Relaxed structures from a DFT study of interstitial C near the interface of Al2O3 on 4H-SiC(0001)

They can include metastable forms and reference structures, such as a clean host or a free molecule. Learned potentials proposed many of the starting structures, and made any amorphous part.

A periodic cell (Al100C151H8O162Si150, charge -3, net moment 1 μB), relaxed in HSE06:
571
Lattice="10.6706 11.0892 0 -11.5242 11.0892 0 0.2194 0.2714 24.2736" pbc="T T T"
C -3.327 11.894 0.127
C 7.756 11.891 0.12
C 0.064 0.074 0.24
C -3.78 3.757 0.239
C -4.586 6.671 0.213
C 0.464 8.274 0.198
C -5.497 9.636 0.198
C -1.193 14.203 0.212
C -4.211 14.842 0.208
C 3.876 15.55 0.203
C -7.221 15.556 0.181
C -5.044 17.77 0.216
C 0.002 19.309 0.193
C -0.787 3.136 0.289
C 1.291 5.256 0.298
C -7.64 7.527 0.275
C -2.426 8.932 0.283
C 5.6 9.655 0.253
C -8.485 10.47 0.298
C -0.364 11.177 0.285
C -6.336 12.615 0.338
C -9.268 13.432 0.322
C -2.865 20.001 0.268
C -1.621 6.019 0.435
C 3.464 7.577 0.363
C 2.609 10.542 0.356
C 4.764 12.632 0.353
C 1.81 13.465 0.379
C 0.878 16.348 0.383
C -2.062 17.077 0.427
Si 0.465 1.86 0.795
Si -2.474 2.538 0.8
Si -6.331 6.209 0.77
Si 4.753 6.21 0.78
Si 1.709 7.039 0.827
Si -4.197 8.412 0.811
Si 6.894 8.421 0.821
Si 9.01 10.686 0.843
Si -5.023 11.363 0.806
Si 6.078 11.372 0.829
Si 0.043 12.952 0.837
Si -2.91 13.625 0.782
Si 1.281 18.133 0.847
Si -3.345 5.466 0.902
Si -7.161 9.219 0.922
Si -10.215 9.904 0.873
Si 0.897 9.939 0.924
Si -2.09 10.698 0.875
Si -5.912 14.373 0.852
Si 5.199 14.381 0.869
Si -3.795 16.552 0.887
Si 2.639 4.07 0.951
Si -0.384 4.763 1.036
Si -1.167 7.731 0.982
Si 3.936 9.26 0.971
Si -8.029 12.164 0.99
Si 3.082 12.213 1.029
Si 2.225 15.177 1.014
Si -1.605 18.805 0.978
Si -0.809 15.849 1.056
C 0.506 1.801 2.734
C -2.495 2.53 2.74
C -6.345 6.24 2.716
C 4.742 6.241 2.72
C -4.186 8.448 2.732
C 6.907 8.444 2.741
C -5.045 11.397 2.735
C -2.919 13.624 2.725
C 2.621 4.037 2.818
C -3.35 5.487 2.795
C 1.762 6.985 2.755
C -1.198 7.727 2.846
C -7.194 9.212 2.797
C 3.903 9.242 2.838
C -10.176 9.932 2.777
C 0.927 9.945 2.805
C -2.07 10.679 2.772
C 9.026 10.673 2.753
C 6.052 11.408 2.753
C -8.041 12.155 2.837
C 0.071 12.901 2.755
C -5.915 14.372 2.76
C 5.186 14.377 2.776
C -3.791 16.572 2.785
C 1.337 18.074 2.769
C -1.637 18.804 2.844
C -0.36 4.769 2.881
C 3.059 12.18 2.866
C 2.201 15.133 2.861
C -0.8 15.844 2.888
Si -1.214 1.311 3.372
Si 0.917 3.516 3.429
Si -2.082 4.247 3.422
Si -5.064 5.014 3.394
Si 3.049 5.767 3.401
Si -2.922 7.218 3.406
Si -5.902 7.959 3.371
Si 5.189 7.964 3.379
Si -8.903 8.705 3.41
Si 2.2 8.705 3.421
Si -0.789 9.457 3.426
Si -3.777 10.173 3.385
Si 7.323 10.173 3.383
Si -6.745 10.922 3.417
Si 4.358 10.94 3.445
Si -9.764 11.656 3.404
Si 1.339 11.67 3.425
Si -1.648 12.407 3.387
Si -4.627 13.129 3.367
Si 6.478 13.134 3.381
Si -7.611 13.891 3.425
Si 0.49 14.611 3.45
Si -2.525 15.337 3.426
Si -5.502 16.098 3.391
Si 2.631 16.869 3.414
Si -3.357 18.302 3.408
Si -1.218 20.539 3.409
Si 0.076 6.494 3.454
Si 3.497 13.906 3.455
Si -0.355 17.584 3.453
C -1.218 1.311 5.284
C 0.92 3.516 5.319
C -2.08 4.258 5.314
C -5.068 5.012 5.295
C 3.047 5.751 5.303
C 0.068 6.487 5.334
C -2.93 7.224 5.301
C -5.913 7.959 5.281
C 5.181 7.954 5.289
C -8.902 8.699 5.307
C 2.192 8.695 5.314
C -0.794 9.453 5.312
C -3.784 10.174 5.288
C 7.315 10.172 5.286
C -6.764 10.918 5.307
C 4.334 10.926 5.325
C -9.76 11.655 5.3
C 1.338 11.661 5.312
C -1.648 12.405 5.293
C -4.639 13.13 5.281
C 6.461 13.133 5.288
C -7.619 13.88 5.315
C 3.483 13.887 5.334
C 0.491 14.609 5.33
C -2.514 15.346 5.317
C -5.499 16.095 5.294
C 2.625 16.847 5.312
C -0.359 17.573 5.333
C -3.36 18.306 5.304
C -1.221 20.537 5.302
Si 0.486 1.793 5.925
Si -2.507 2.534 5.918
Si 2.625 4.022 5.935
Si -0.366 4.752 5.933
Si -3.358 5.498 5.92
Si -6.339 6.244 5.929
Si 4.752 6.234 5.932
Si 1.77 6.973 5.947
Si -1.223 7.722 5.924
Si 6.884 8.449 5.92
Si -4.213 8.454 5.922
Si -7.192 9.191 5.924
Si 3.904 9.19 5.927
Si -10.184 9.93 5.924
Si 0.915 9.932 5.93
Si -2.081 10.679 5.917
Si 9.019 10.676 5.91
Si -5.062 11.406 5.92
Si 6.041 11.408 5.921
Si -8.052 12.15 5.923
Si 3.048 12.156 5.932
Si 0.058 12.886 5.934
Si -2.942 13.623 5.926
Si -5.911 14.371 5.926
Si 5.195 14.376 5.925
Si 2.198 15.118 5.938
Si -0.799 15.845 5.935
Si -3.793 16.584 5.927
Si 1.345 18.069 5.945
Si -1.651 18.81 5.923
C 0.484 1.79 7.811
C 2.623 4.016 7.827
C -0.371 4.749 7.82
C -3.355 5.501 7.803
C 4.75 6.226 7.826
C 1.765 6.961 7.83
C -1.229 7.722 7.799
C 6.875 8.447 7.807
C -4.223 8.453 7.811
C -7.202 9.189 7.819
C 3.894 9.187 7.819
C 0.914 9.922 7.81
C -2.088 10.677 7.803
C 9.011 10.673 7.797
C -5.077 11.4 7.808
C 6.025 11.399 7.803
C -8.057 12.148 7.809
C 3.042 12.15 7.812
C 0.06 12.881 7.814
C -2.949 13.621 7.817
C 8.15 13.621 7.809
C -5.911 14.37 7.819
C 5.189 14.375 7.811
C 2.193 15.109 7.823
C -0.8 15.842 7.817
C -3.786 16.586 7.81
C 4.326 17.329 7.819
C 1.34 18.056 7.83
C -1.654 18.809 7.801
C 0.485 21.008 7.808
Si 2.192 2.292 8.445
Si -0.811 3.015 8.427
Si -1.651 6 8.436
Si 0.477 8.194 8.44
Si -2.516 8.947 8.434
Si 8.581 8.945 8.431
Si -8.485 10.424 8.448
Si 2.616 10.427 8.447
Si -0.372 11.149 8.428
Si -3.385 11.891 8.443
Si 7.719 11.892 8.433
Si -6.347 12.644 8.441
Si 4.755 12.644 8.422
Si 1.769 13.382 8.444
Si -1.234 14.108 8.423
Si 3.905 15.602 8.442
Si -2.081 17.089 8.439
Si 0.052 19.283 8.448
Si -0.798 22.236 8.427
Si 1.337 5.234 8.468
Si -4.632 6.724 8.453
Si 3.47 7.46 8.457
Si -5.501 9.678 8.472
Si 5.602 9.675 8.457
Si -4.213 14.877 8.469
Si 6.89 14.881 8.451
Si -7.194 15.588 8.476
Si 0.907 16.332 8.458
Si -5.064 17.809 8.458
Si 3.044 18.558 8.462
C 2.184 2.293 10.348
C -0.837 2.997 10.303
C -1.641 6.015 10.305
C -4.63 6.714 10.335
C 3.456 7.452 10.346
C 0.476 8.184 10.322
C 8.571 8.947 10.305
C -2.526 8.953 10.308
C -8.495 10.429 10.342
C 2.61 10.436 10.345
C -0.372 11.135 10.308
C -3.413 11.881 10.339
C 7.687 11.88 10.324
C -6.36 12.648 10.311
C 4.748 12.653 10.29
C -1.242 14.093 10.294
C 3.9 15.592 10.335
C -2.065 17.101 10.31
C -5.063 17.8 10.34
C 0.056 19.268 10.34
C -0.803 22.218 10.308
C 1.329 5.214 10.375
C -5.518 9.667 10.383
C 5.586 9.665 10.358
C 1.773 13.384 10.352
C -4.2 14.891 10.383
C 6.889 14.899 10.365
C -7.195 15.571 10.392
C 0.903 16.311 10.362
C 3.031 18.551 10.358
Si 0.462 1.775 10.889
Si -0.414 4.734 10.935
Si -1.241 7.737 10.946
Si 3.877 9.174 10.946
Si 0.905 9.898 10.935
Si -2.101 10.668 10.901
Si 8.992 10.665 10.895
Si -8.056 12.156 10.94
Si 3.061 12.163 10.947
Si 0.048 12.867 10.889
Si -2.948 13.602 10.871
Si 8.117 13.601 10.887
Si 5.188 14.365 10.923
Si 2.198 15.107 10.945
Si -0.833 15.828 10.931
Si 4.337 17.325 10.943
Si -1.667 18.825 10.949
Si 0.476 20.988 10.948
Si 2.616 3.999 10.996
Si -3.31 5.552 11.023
Si 4.759 6.228 10.961
Si 1.743 6.945 10.954
Si -4.222 8.432 10.993
Si 6.875 8.43 10.991
Si -7.231 9.188 10.993
Si -5.139 11.397 11.006
Si 5.973 11.393 10.97
Si -5.894 14.339 11.014
Si -3.739 16.64 11.03
Si 1.328 18.028 10.968
H 0.469 1.735 12.364
H 0.057 12.83 12.365
H 4.317 17.291 12.433
O -0.556 4.644 12.51
H 4.732 6.232 12.45
O -2.017 10.736 12.536
O 9.051 10.738 12.527
O -2.982 13.511 12.537
O 7.965 13.53 12.541
O -0.933 15.743 12.514
O 1.788 6.945 12.596
O -1.352 7.905 12.595
O -4.173 8.279 12.585
O 6.917 8.305 12.587
O -7.385 9.284 12.636
O 3.762 9.264 12.593
O 0.884 9.717 12.573
O 5.739 11.447 12.598
O -5.367 11.468 12.632
O -8.006 12.201 12.6
O 3.194 12.245 12.619
O 5.157 14.276 12.592
O 2.345 15.112 12.624
O -3.525 16.827 12.649
O 1.407 17.981 12.626
O -1.776 18.997 12.597
O 0.449 20.805 12.591
O 2.68 3.955 12.684
O -3.095 5.695 12.654
O -5.804 14.203 12.651
Al 4.24 10.833 13.474
Al -3.414 18.517 13.546
Al -1.816 4.127 13.627
Al -2.986 7.428 13.562
Al 2.001 8.47 13.638
Al -6.864 10.945 13.62
Al -4.493 13.471 13.63
Al 3.565 13.971 13.559
Al -0.941 9.441 13.663
Al 9.091 12.129 13.739
Al 6.443 13.436 13.746
Al -2.097 15.185 13.689
Al 1.629 19.603 13.662
Al -1.364 20.517 13.681
Al -1.95 12.13 13.757
Al -8.067 13.639 13.855
Al 2.122 16.495 13.945
Al 2.534 5.288 14.032
O -0.865 2.625 14.132
O -1.175 13.695 14.185
O -0.623 11.115 14.412
O 10.444 11.132 14.394
O -3.424 3.777 14.564
O -2.381 8.885 14.608
O 2.725 10.119 14.576
O -8.39 10.154 14.626
O -3.593 12.122 14.577
O 7.492 12.104 14.589
O 4.674 13.003 14.629
O -3.737 14.849 14.551
O -2.812 19.967 14.613
O 2.867 6.98 14.703
O 0.48 8.798 14.725
O -6.841 12.633 14.735
O -9.584 12.813 14.708
O 3.477 15.441 14.738
O 2.462 18.146 14.723
Al -10.048 10.969 14.846
O 0.061 19.884 14.754
O 3.759 4.144 14.86
Al 1.092 11.005 14.864
O 1.623 12.725 14.864
O 1.151 4.522 14.958
O -1.414 5.262 14.994
O 0.835 15.605 14.964
Al 0.578 2.8 15.078
O -5.873 10.251 15.101
O 5.132 10.457 15.125
Al 0.312 13.848 15.093
O -1.748 16.325 15.055
O -3.526 6.837 15.223
O -3.905 17.888 15.212
Al -3.207 5.148 15.704
Al -4.478 11.169 15.75
Al -3.589 16.208 15.691
Al 6.666 11.162 15.779
Al 0.035 5.5 15.956
Al -0.285 16.555 15.986
Al -7.228 9.537 16.069
Al 3.811 9.582 16.05
Al -2.959 8.395 16.224
Al 4.281 12.415 16.246
Al -3.36 19.436 16.226
Al 3.962 15.432 16.434
O 0.906 6.896 16.541
Al 2.802 7.126 16.465
Al 0.353 8.624 16.537
Al -6.903 12.469 16.496
Al -7.204 15.361 16.543
Al 2.402 18.216 16.49
O -0.182 2.37 16.646
O -10.563 10.598 16.583
O 0.62 10.646 16.61
O 0.545 17.954 16.591
Al -0.067 19.683 16.619
O -0.487 13.422 16.678
O -5.378 15.395 16.727
O 5.738 15.437 16.742
O 4.508 8.006 16.795
O -8.787 8.839 16.826
O 2.27 8.837 16.776
O -6.577 7.918 16.857
O -3.73 10.036 16.881
O 7.357 9.969 16.854
O 5.94 12.446 16.881
O -5.16 12.489 16.85
O -1.383 8.514 17.122
O -7.547 10.969 17.084
O 3.475 11.055 17.05
O 3.178 5.522 17.236
O 3.576 13.8 17.151
O -1.825 19.445 17.161
O -2.279 5.067 17.272
O -2.712 16.045 17.291
O 2.779 16.569 17.268
O -7.595 13.822 17.389
Al 0.17 0.883 17.543
O 0.237 4.742 17.585
Al -0.139 11.961 17.601
O -0.116 15.777 17.635
O -3.792 7.442 17.712
Al -4.659 14.029 17.687
Al 6.38 14.024 17.678
O -4.262 18.465 17.678
Al -1.118 3.566 17.776
Al -9.168 10.422 17.817
Al -1.48 14.592 17.754
Al 1.945 10.308 17.895
O -2.972 13.637 18.069
O 8.041 13.718 18.054
Al -5.459 7.752 18.227
Al 5.627 7.801 18.161
O -9.693 12.132 18.163
Al -2.964 17.444 18.341
Al 1.763 5.223 18.381
Al -2.475 6.431 18.384
O 9.462 11.313 18.411
Al 1.421 16.224 18.435
O 1.459 12.034 18.468
O -1.408 11.182 18.552
Al 2.827 13.144 18.618
O 0.145 20.044 18.604
O 0.567 9.154 18.668
Al -3.99 10.297 18.667
Al 7.242 10.328 18.654
O -5.558 9.463 18.877
O 5.621 9.479 18.874
Al -1.225 9.065 18.956
Al -8.537 13.181 19.02
Al -1.586 19.882 19.119
O 2.185 3.728 19.247
O 1.908 14.592 19.2
O -0.591 2.73 19.302
O 2.885 9.616 19.26
O -8.445 9.98 19.345
O -0.874 13.687 19.253
O -5.335 14.525 19.34
O -1.24 7.211 19.357
Al -2.329 12.496 19.425
Al 8.699 12.58 19.413
O 5.713 14.528 19.351
O -1.698 18.08 19.363
O -5.679 6.425 19.526
O 5.235 6.492 19.484
O 1.778 6.607 19.49
O -4.103 11.874 19.549
O -6.857 12.231 19.513
O 4.133 12.219 19.535
O 8.201 9.224 19.574
O -2.935 9.263 19.578
O 6.884 11.903 19.555
Al -6.82 10.44 19.667
Al 4.357 10.421 19.655
O 1.286 17.501 19.692
O -2.905 5.427 19.764
O -3.527 16.567 19.759
Al 1.4 19.484 19.824
Al 1.646 8.419 19.913
Al -4.57 5.078 19.966
Al -5.174 16.185 19.954
Al 0.562 13.94 20.19
Al 0.805 3.154 20.317
Al -5.516 13.089 20.422
Al 5.541 13.106 20.437
O -7.615 8.139 20.541
C -9.618 12.467 20.708
O 0.326 4.867 20.877
Al -1.416 6.215 20.901
Al -2.164 17.324 20.933
O -1.356 20.317 20.93
Al 4.264 6.872 20.995
O -0.972 9.648 20.964
Al -6.605 6.901 21.066
O 9.107 11.992 21.142
O 1.154 12.518 21.118
O 2.813 7.842 21.218
O -1.776 12.177 21.197
O 0.258 15.294 21.225
Al 1.552 6.1 21.386
Al -2.625 9.113 21.381
Al 8.461 9.133 21.408
O 4.393 10.18 21.413
O -6.58 10.312 21.442
Al -0.18 11.23 21.448
Al 1.061 16.943 21.447
O 1.278 9.695 21.468
O 1.006 19.946 21.541
Al 0.202 0.937 21.642
O 3.443 5.393 21.561
O 0.107 7.234 21.648
O -2.706 7.317 21.645
O -6.846 13.679 21.642
O 4.051 13.68 21.615
O 3.027 16.597 21.622
O -3.363 18.419 21.669
O -4.643 5.118 21.797
O 5.563 7.765 21.835
O -5.264 7.871 21.835
O -4.188 13.38 21.756
O 6.806 13.402 21.795
O -5.149 16.16 21.796
O -0.581 17.805 21.782
O 0.192 2.663 21.96
Al -8.061 9.322 22.043
O 7.128 10.247 21.981
O -3.818 10.341 21.964
O -2.321 15.751 21.995
O -1.879 4.762 22.121
Al -8.258 12.484 22.056
Al 2.878 9.466 22.17
Al 2.642 12.607 22.154
Al 7.796 11.915 22.357
Al -3.153 11.986 22.361
Al -0.52 19.676 22.435
Al -3.411 3.937 22.544
Al -4.102 6.759 22.539
Al -0.058 8.796 22.534
Al -5.341 9.581 22.499
Al -3.881 14.999 22.501
Al -4.74 17.82 22.544
Al 5.585 9.474 22.581
Al -7.458 15.144 22.592
Al 3.58 15.209 22.627
Al -0.247 4.159 22.674
Al -0.707 15.429 22.74
O 1.208 5.299 23.147
O -7.437 8.09 23.133
O -8.266 10.917 23.096
O 2.813 11.091 23.143
O -2.272 20.139 23.145
O -0.541 22.216 23.109
O -1.82 9.092 23.156
O -0.12 11.183 23.159
O -8.705 13.85 23.174
O 2.254 13.962 23.211
O 0.846 16.372 23.25
O 3.768 8.529 23.351
H -6.126 12.89 23.518
H 4.956 12.902 23.534
H -1.352 6.322 23.621
H -1.788 17.422 23.613
